{"compound": "gas-phase reaction GaMe2(GeH3) → GaMe2 + GeH3", "method": "a collision-limit estimate on ωB97M(2)//PBE0-D3(BJ)", "remark": "not checked against measurements", "log₁₀ of the upper-bound high-pressure-limit rate coefficient in s⁻¹ at 200 °C": -13.9, "log₁₀ of the upper-bound high-pressure-limit rate coefficient in s⁻¹ at 300 °C": -8.5, "log₁₀ of the upper-bound high-pressure-limit rate coefficient in s⁻¹ at 400 °C": -4.6}
{"compound": "monoclinic HfO2", "space_group": "P21/c", "system": "Ti on Hf's site next to Zr on Hf's site, charge -2, spin 1, about C1 symmetry, nucleus: Ti with 7 O at 2.14 to 2.34 Å, part of the defect and with the most spin", "method": "DD-PBE0 on HSE06 geometries", "remark": "not checked against measurements", "C_Q(⁴⁷Ti) [MHz]": -20.8}
{"compound": "a-InGaZnO4 surface at a coverage of 6.9 OH/nm²", "system": "band of the O-H stretch of OH bonded to Ga (one mode per cell) at the reacting site before the step O-H* + MoO2Cl2 → O-MoO2Cl* + HCl, lateral cell size 1.2 nm²", "method": "PBEsol", "remark": "not checked against measurements; one small patch, and a learned potential made the glass", "integrated IR absorption intensity per cell, polarised along the surface normal [km/mol]": 11}
{"compound": "IrSi", "space_group": "Pnma", "system": "ruthenium impurity atoms dissolved, Δμ_i ≤ 0 and vacancy E_f ≥ 0 as the only bounds on the rich limits, no limits from other compounds", "method": "PBEsol on r2SCAN geometries", "remark": "not checked against measurements", "activation energy for interstitial diffusion at equilibrium under Ir-rich conditions, referenced to the most stable site [eV]": 3.85, "activation energy for interstitial diffusion at equilibrium under Si-rich conditions, referenced to the most stable site [eV]": 5.30}
{"compound": "MgZn3Se4", "space_group": "P-43m", "system": "In on Zn's site, an ordered alloy", "method": "HSE06", "remark": "a further charge may be stable; this method missed its lab check", "maximum stable charge state [e]": 1, "lowest stable charge state [e]": 0.00}
{"compound": "gaseous OsOF2", "system": "name: difluorooxoosmium", "method": "binary-encounter-Bethe (BEB) theory on G0W0 levels//ωB97X-D3(BJ)", "remark": "not checked against measurements", "electron-impact total ionization cross section (TICS) at 10 eV [Å²]": 0.00367, "electron-impact total ionization cross section (TICS) at 12 eV [Å²]": 0.354, "electron-impact total ionization cross section (TICS) at 15 eV [Å²]": 0.889, "electron-impact total ionization cross section (TICS) at 20 eV [Å²]": 2.47, "electron-impact total ionization cross section (TICS) at 30 eV [Å²]": 5.16, "electron-impact total ionization cross section (TICS) at 50 eV [Å²]": 7.73}
{"compound": "adsorbate-free Cu(111)", "system": "As atom (bonded to 2 H and C, and to Cu of the surface) of intact adsorbed AsH2(tBu), coverage 1.14 × 10¹⁴ cm⁻²", "method": "r2SCAN ΔSCF on r2SCAN+rVV10 geometries", "remark": "its lab check passed, but had no case like this; its calibration, in a metal, may not carry over", "As 3d5/2 core-level binding energy (CLBE, Fermi-level reference, aligned to one measured peak) [eV]": 42.45}
{"compound": "amorphous GaZnO_x (Ga/Zn = 1/1)", "system": "O atom (bonded to 2 Ga and 1 Zn; 2.99 Å from the defect) at an O vacancy holding one H (charge +1; as H on metal; the missing O was bonded to 2 Ga and 2 Zn; nearest metals Ga at 1.8 Å, Ga at 2.1 Å, Zn at 2.4 Å, Zn at 2.4 Å and Zn at 3.5 Å)", "method": "HSE06 on r2SCAN geometries", "remark": "such values missed their lab check; a learned potential made the glass", "¹⁷O C_Q [MHz]": 5.94}
{"compound": "polar orthorhombic (Pca21) ZrO2 with Ge on 6.25% of the cation sites and Ce on 6.25% of the cation sites", "system": "stress-free, one quasi-random Zr28Ge2Ce2O64 cell", "method": "r2SCAN+rVV10", "Z*(Ge), mean [e]": 4.40, "Z*(Zr), mean [e]": 5.39, "Z*(Ce), mean [e]": 5.59, "Z*(O), mean [e]": -2.67}
{"compound": "Au diffusion in fcc Ir (bulk)", "method": "PBEsol", "remark": "the same calculation in r2SCAN missed its lab check", "vacancy-mediated migration barrier of substitutional Au on Ir sites, as an Au–vacancy pair [eV]": 2.77}
{"compound": "bare wurtzite ZnO(10-10)", "system": "C atom (in CH3; bonded to 3 H, and to Zn of the surface) of the adsorbed product of the step InMe3 → InMe2* + Me*, coverage 0.75 per nm²", "method": "r2SCAN ΔSCF on r2SCAN+rVV10 geometries", "remark": "not checked against measurements; the product may have lower forms", "C 1s BE shift relative to C coordinated to 3 H and one In in trimethylindium (TMI) vapor [eV]": -1.49, "ΔBE_initial(C 1s) vs. C bonded to 3 H and In in gas-phase InMe3 [eV]": -0.21, "screening contribution to the C 1s binding-energy shift relative to C bonded to 3 H and In in trimethylindium vapour [eV]": -1.28}
{"compound": "V at the Σ7 (21-30)[0001] symmetric tilt grain boundary in hcp Ru", "system": "substituting on the most compressed Ru site, one solute atom per 0.61 nm²", "method": "r²SCAN", "remark": "this method missed its lab check", "solute segregation energy, referenced to a substitutional site in bulk Ru (negative values favour segregation) [eV]": -0.48}
{"compound": "α-Al2O3", "system": "niobium substituting for aluminum (NbAl), charge +1, spin 1/2, about C1 symmetry, nucleus: O with 3 Al at 1.84 to 2.01 Å and 1 Nb at 1.99 Å, 1.99 Å from the atom with the most spin", "method": "r2SCAN on HSE06 geometries", "¹⁷O C_Q [MHz]": 1.75, "site spin magnetisation (Voronoi-cell integration) [electrons]": 0.062}
{"compound": "bare Nb(110) substrate", "system": "ordered monolayer of the carboxylic acid C9H18O2 (R-COOH → RCOO* + ½ H2, R = octyl), grafting density 3.72 molecules/nm², 2 per simulation cell", "method": "rev-vdW-DF2", "remark": "this kind of calculation missed its lab check; such changes were mostly too negative; a carboxylate has bent over, and binds through its carbon too", "ΔΦ [eV]": -1.02}
{"compound": "dissociation of adsorbed SiH2Cl2 into adsorbed SiH2Cl and Cl on the I-covered, Si-terminated Mo3Si(110) surface (5.9 I nm⁻²)", "system": "simulation cell of 1.35 nm² in the surface plane", "method": "rev-vdW-DF2", "remark": "this method missed its lab check on clean surfaces' barriers; the saddle has no imaginary mode on a rigid slab; the layer rearranges into a higher form than its reference, and a lower one may exist; DFT didn't follow the whole path; it binds differently on the clean surface", "E_TS(covered) − E_TS(clean), both relative to the gas phase [eV]": 2.84}
{"compound": "wurtzite AlN", "system": "sulfur–zirconium defect pair (SN–ZrAl), charge -1, spin 1/2, about C1 symmetry, nucleus: Al with 3 N at 1.85 to 1.87 Å and 1 S at 2.18 Å, 3.76 Å from the atom with the most spin", "method": "HSE06", "remark": "the ground state is unsure", "²⁷Al quadrupolar coupling constant [MHz]": 8.43, "η": 0.38, "site spin magnetisation (Voronoi-cell integration) [electrons]": 0.018, "s-orbital spin population in the atom's PAW sphere [electrons]": 0.004, "p-orbital spin population in the atom's PAW sphere [electrons]": 0.006, "d-orbital spin population in the atom's PAW sphere [electrons]": 0.001}
{"compound": "(Zn, Zr) co-doped layered hexagonal AlN with 8.33% Zn and 8.33% Zr on the cation sites, layers held flat", "system": "0% biaxial strain relative to the wurtzite phase's (0001) plane, one Al40Zn4Zr4N48 SQS cell", "method": "r2SCAN+rVV10", "average Bader charge of Al [e]": 2.52, "average Bader charge of Zn [e]": 1.12, "average Bader charge of Zr [e]": 2.29, "average Bader charge of N [e]": -2.38}
{"compound": "the intermediate in the aqueous cleavage of the Al-N bond of AlCl2(H2O)-NHAl(OH)2(H2O) (a cluster model of AlN) by H2O2 (keeping its O-O bond)", "system": "3 further explicit waters, etchant at 1 mol/L, a path on which the metal first binds the new group; at this point: with the bond whole and a new group other than water on the metal", "method": "B3LYP-D4/C-PCM", "Al–N_LG distance (LG: leaving group) [Å]": 1.982}
{"compound": "elementary step *CHOH → *HCO + *H on the Si/Ti-terminated (131) facet of TiSi2 (C54 structure, a < b < c)", "method": "optB88-vdW//rev-vdW-DF2", "remark": "the same calculation in rev-vdW-DF2 missed its lab check", "intrinsic activation energy of the surface step, from the adsorbed reactant [eV]": 0.56}
{"compound": "interstitial H in amorphous In2O3 (in cells of 150 atoms)", "system": "q = -1, H attached to an O that binds In at 2.17 Å, 2.20 Å and 2.54 Å, with the second-nearest O 1.46 Å from H", "method": "r²SCAN", "remark": "a learned potential made the glass; this method's wavenumbers just missed their lab check", "O-H stretching frequency in the harmonic approximation [cm⁻¹]": 2524, "bond length d(O-H) [Å]": 1.025, "Bader charge on H [e]": 0.60}
{"compound": "Fe on Ga's site with added H near the interface of Si3N4 on the polar faces of GaN", "system": "at a depth of 3.2 Å in GaN, measured from interface 1 between its Ga face (0001) and Si3N4", "method": "HSE06", "remark": "one site in one model; not checked against measurements", "H binding energy E_b (free-atom reference, E_F at the GaN VBM, positive = bound) [eV]": 3.64}
{"compound": "amorphous GaZnO_x (Ga/Zn = 1/2)", "system": "O atom (bonded to 1 Ga and 3 Zn; 3.27 Å from the defect) at interstitial H (charge -1; as a hydroxyl; nearest metals Zn at 2.4 Å, Zn at 2.4 Å, Ga at 2.5 Å, Zn at 2.9 Å and Zn at 3.1 Å)", "method": "HSE06 on r2SCAN geometries", "remark": "such values missed their lab check; a learned potential made the glass; metals trap two of the electrons, and in HSE06 such forms are almost never as stable as charge +1; includes a lasting rearrangement of the glass", "¹⁷O C_Q [MHz]": -3.06}
{"compound": "the reaction MoO2Br2* → MoO2Br* + Br* on Mo(321) precovered with 7.2 CO per nm²", "system": "1.11 nm² cell", "method": "harmonic transition-state theory on r2SCAN+rVV10//rev-vdW-DF2", "remark": "the same calculation in rev-vdW-DF2 missed its lab check on clean surfaces' barriers; the layer rearranges into a higher form than its reference, and a lower one may exist; it may split as it lands; the saddle has no imaginary mode on a rigid slab; may be too fast, as any rise to the separated fragments isn't counted", "log₁₀ of the forward rate constant k_f (s⁻¹) at 200 °C": 6.9, "log₁₀ of the forward rate constant k_f (s⁻¹) at 300 °C": 7.9, "log₁₀ of the forward rate constant k_f (s⁻¹) at 400 °C": 8.6}
{"compound": "6-layer WS2 stacked AbA BcB CaC BcB CaC AbA from bottom to top", "system": "atomic planes listed from the bottom, A/B/C for anions and a/b/c for cations", "method": "r2SCAN+rVV10", "lattice constant set equal to that of the freestanding monolayer [Å]": 3.173, "potential step (top vacuum minus bottom vacuum) [mV]": -162.6, "out-of-plane polarization P_2D (positive upward) [pC/m]": -1.44}